Simulation summary

## melt-quenched amorphous Ta₂O₅-BaO (molar ratio 37:63)
r2SCAN+rVV10 results
remark: a learned potential made the glass
mass density: 6.744 g/cm^3
elastic modulus (E): 56.3 GPa
average cation CN: 6.52
bond length (mean): 2.409 Å
formation energy E_f: -3.22 eV/atom

## melt-quenched amorphous Ga₂O₃-SnO₂-In₂O₃ (35.1 mol% Ga₂O₃ and 17.6 mol% In₂O₃, balance SnO₂)
r2SCAN with HSE06's shift results
remark: a learned potential made the glass
RI at 633 nm: 2.003

## amorphous Si59B41 oxynitride with 11% N
r2SCAN+rVV10 results
remark: a learned potential made the glass
mass density: 2.145 g/cm^3
elastic modulus (E): 58.5 GPa
average cation CN: 3.55
bond length (mean): 1.551 Å
formation energy E_f: -2.55 eV/atom

## amorphous Si40Al31Hf29 oxide
DFT-r2SCAN results
remark: a learned potential made the glass
static dielectric constant: 8.44

## amorphous Zr65Hf21Nb14 oxide
DFT-r2SCAN results
remark: a learned potential made the glass
static dielectric constant: 25.2

## melt-quenched amorphous B₀.₁C₀.₇₅H₀.₁₅ (density 2.943 g/cm³)
r2SCAN+rVV10 results
remark: a learned potential made the glass
elastic modulus (E): 607 GPa
mean coordination: 3.82
bond length (mean): 1.533 Å
formation energy E_f: 0.455 eV/atom
P: 22 GPa

## melt-quenched amorphous N₉Si₉₁ (density 2.375 g/cm³)
r2SCAN with HSE06's shift results
remark: a learned potential made the glass; this method failed a lab check: refractive index
RI at 633 nm: 4.171

## amorphous Nb66Ta34 oxide
r2SCAN+rVV10 results
remark: a learned potential made the glass
average cation CN: 5.55
bond length (mean): 1.954 Å
formation energy E_f: -2.90 eV/atom

## melt-quenched amorphous Se₆₈Ge₂₄As₈
r2SCAN+rVV10 results
remark: a learned potential made the glass
mass density: 4.109 g/cm^3
elastic modulus (E): 13.9 GPa
mean coordination: 2.57
bond length (mean): 2.387 Å
formation energy E_f: -0.156 eV/atom

## amorphous Ge41Sb19Te27Se13
r2SCAN with HSE06's shift results
remark: a learned potential made the glass; this method failed a lab check: Tauc gap, between like materials
computed Tauc gap energy ET: 0.462 eV

## melt-quenched amorphous Si₀.₆₄Zr₀.₂₅Al₀.₁₁O₀.₈₃N₀.₇₄
r2SCAN with HSE06's shift results
remark: a learned potential made the glass
computed Tauc gap energy ET: 3.81 eV
RI at 633 nm: 1.996

## melt-quenched amorphous SnO₂-In₂O₃-ZrO₂ (molar ratio 86:7.5:6.5)
r2SCAN+rVV10 results
remark: a learned potential made the glass
mass density: 6.553 g/cm^3
elastic modulus (E): 134 GPa
average cation CN: 5.94
bond length (mean): 2.091 Å
formation energy E_f: -1.86 eV/atom